First-principles data

Calculations on Ga2Al2PSb3 (Pm) (+0.75% biaxial strain in the (001) plane) with MACE-MPA-0+D3(BJ) (machine-learned potential) yield a strain energy of 1.071 meV per atom and a ⟨σ∥⟩ (tension positive) of 0.849 GPa.

With CHGNet 0.3.0 (machine-learned potential), we obtain for silver plumbite (Ag2PbO2) (C2/c) (-1.5% biaxial strain parallel to (001)) a strain energy of 0.796 meV per atom and a ⟨σ∥⟩ (tension positive) of -0.440 GPa.

With GGA-PBEsol, we obtain for TiNbO4 (Pmma) (-1.5% uniaxial strain along [010]) a strain energy of 0.656 meV per atom and a σ (uniaxial, tension positive) of -0.783 GPa.

With PET-MAD-S 1.6 (machine-learned potential), we obtain for Ga2CS (P3m1) (+2.4% biaxial strain parallel to (10-10)) a strain energy of 10.94 meV per atom and a ⟨σ∥⟩ (tension positive) of 4.237 GPa.

With EAM (force field), we obtain for B2 CuZr (-0.5% strain applied along the [110] axis) a strain energy of 0.220 meV per atom and a σ (uniaxial, tension positive) of -0.846 GPa.

Calculations on rock-salt InN (Fm-3m) (+2.4% biaxial strain in the (001) plane) with GFN1-xTB (tight binding) yield a strain energy of 15.86 meV per atom and a ⟨σ∥⟩ (tension positive) of 6.701 GPa.

Calculations on Ta3WVC5 (Imm2) (+1% biaxial strain parallel to (001)) with MACE-MPA-0 (machine-learned potential) yield a strain energy of 4.064 meV per atom and a ⟨σ∥⟩ (tension positive) of 6.025 GPa.

With GGA-PBE, we obtain for cubic scandium nitride (under biaxial strain of +3.6% in the (001) plane, other dimensions fixed) a strain energy of 38.96 meV per atom and a ⟨σ∥⟩ (tension positive) of 14.23 GPa.

Calculations on aluminum niobate (AlNbO4) (Imm2) (+1% biaxial strain parallel to (001)) with GGA-PBE yield a strain energy of 1.121 meV per atom and a ⟨σ∥⟩ (tension positive) of 1.093 GPa.

With SevenNet-l3i5 (machine-learned potential), we obtain for TaWAl10 (P312) (+1.2% uniaxial strain along [11-20]) a strain energy of 0.661 meV per atom and a σ (uniaxial, tension positive) of 1.109 GPa.

Calculations on proustite silver thioarsenite (-1.5% strain applied along the [0001] axis) with SevenNet-l3i5 (machine-learned potential) (remark: doubtful: it relaxed to a cell whose proportions differ from the given one's by over 8%) yield a strain energy of 0.084 meV per atom and a σ (uniaxial, tension positive) of -0.073 GPa.

Calculations on Zr3VC4 (Pm-3m) (-2% biaxial strain parallel to (110)) with PET-OMat-S (machine-learned potential) yield a strain energy of 15.57 meV per atom and a ⟨σ∥⟩ (tension positive) of -10.62 GPa.

With rSCAN, we obtain for tantalum phosphide (TaP) (I41md) (-0.8% strain applied along the [100] axis) a strain energy of 0.826 meV per atom and a σ (uniaxial, tension positive) of -2.222 GPa.

With GGA-PBEsol, we obtain for MnGa4 (Im-3m) (+2.4% biaxial strain parallel to (001)) (remark: doubtful) a strain energy of 11.38 meV per atom.

Calculations on zinc-blende ZnS (F-43m) (+0.75% shear, axes [001] and [110]) with GGA-PBE yield a strain energy of 0.173 meV per atom and a shear stress τ of 0.345 GPa.

Calculations on wurtzite cadmium selenide (P63mc) (under biaxial strain of +1.6% in the (11-20) plane, other dimensions fixed) with PET-OMAD-S (machine-learned potential) yield a strain energy of 4.895 meV per atom and a ⟨σ∥⟩ (tension positive) of 1.694 GPa.

With PET-OMat-S (machine-learned potential), we obtain for CoNi3B2 (Fmm2) (+3% uniaxial strain along [001]) a strain energy of 7.354 meV per atom and a σ (uniaxial, tension positive) of 8.893 GPa.

Calculations on NaMnO2 (P2/c) (-2.4% biaxial strain in the (010) plane, other dimensions held) with SevenNet-l3i5+D3(BJ) (machine-learned potential) yield a strain energy of 10.74 meV per atom and a ⟨σ∥⟩ (tension positive) of -6.816 GPa.

Calculations on ordered Ga1.5Al0.5O3 (R3) (under uniaxial strain of +2.4% in the [1-100] direction, other dimensions fixed) with GGA-PBEsol yield a strain energy of 6.155 meV per atom and a σ (uniaxial, tension positive) of 8.963 GPa.

Calculations on hexagonal lanthanum oxide (+3% biaxial strain parallel to (0001)) with PET-OMAD-S (machine-learned potential) (remark: doubtful: it relaxed to a cell whose proportions differ from the given one's by over 8%) yield a strain energy of 23.55 meV per atom and a ⟨σ∥⟩ (tension positive) of 6.680 GPa.

With PET-MAD-S 1.6 (machine-learned potential), we obtain for a sheet of Sn4Se3STe4 (+2% biaxial strain in its plane) a strain energy of 7.463 meV per atom and a mean normal membrane stress (tension positive) of 1.278 N/m.

With GGA-PBE, we obtain for tetragonal hafnium oxide (-0.75% biaxial strain parallel to (001)) a strain energy of 2.504 meV per atom and a ⟨σ∥⟩ (tension positive) of -4.413 GPa.

Calculations on Sn3SiO8 (Immm) (+0.75% biaxial strain in the (001) plane) with MACE-MPA-0 (machine-learned potential) yield a strain energy of 1.793 meV per atom and a ⟨σ∥⟩ (tension positive) of 3.294 GPa.

With SCAN, we obtain for strontium digallide (SrGa2) (P6/mmm) (-4.5% strain applied along the [1-100] axis) (remark: doubtful) a strain energy of 21.62 meV per atom.